DFT results

We ran DFT (LDA) on a neutral missing tin atom (V(Sn)) in SnGe₅ (P3̄m1) (supercell size: 36 atoms, chemical potential limit: Ge-rich) (remark: doubtful: it includes the strain energy of another functional's geometry) and found that its formation energy is 1.08 eV.